Computed values

S at the coincidence interface of Ru(0001) with Ti(0001), most stable site, one solute atom per 1.01 nm², matched at 16:13 surface cells, rotated by 13.9°, Ti strained by 2.2% and 2.2% by r²SCAN (remark: an idealized interface, with no sites tried inside the Ti) => r<sub>min</sub>(S–Ti) measured from the solute 2.26 Å, r<sub>min</sub>(S–Ru) measured from the solute 2.36 Å, μ<sub>Hirshfeld</sub>(S solute) 0.00 Bohr magnetons, Voronoi cell volume of the S solute 12.0 Å^3